Simulation summary

Formula & Symmetry & System & lab value & Functional & Work function [eV] \\
\hline
TaS2 & - & Se substituting for S in a sheet, 1 in 24 & - & DFT (PBEsol) & 5.15 \\
FeB-type MnB (001) surface & - & film 8.1 angstroms in thickness & - & rev-vdW-DF2 & 5.06 \\
RuGe (110) surface & Pm$\bar{3}$m, no. 221 & film 12.7 angstroms in thickness & - & rev-vdW-DF2 & 5.11 \\
Pt$_2$Si (10$\bar{1}$0) surface & P$\bar{6}$2m, no. 189 & film 5.6 angstroms in thickness & Pt2Si (I4/mmm): work function 5.6 eV (approximate mid-value of reported values) & DFT (PBEsol) & 5.23 \\
Hf$_2$ZrCN$_2$ (110) surface & I4mm, no. 107 & film 4.5 angstroms in thickness & - & DFT (PBEsol) & 2.63 \\
PdPb$_2$ (101) surface & I4/mcm, no. 140 & film 9.1 angstroms in thickness & - & DFT (PBEsol) & 4.01 \\
Ru$_5$Rh$_2$ (100) surface & C2/m, no. 12 & film 4.4 angstroms in thickness & - & r2SCAN meta-GGA & 4.69 \\
K$_2$NiAs$_2$ (100) surface & Cmcm, no. 63 & film 12.8 angstroms in thickness & - & DFT (PBE) & 1.92 \\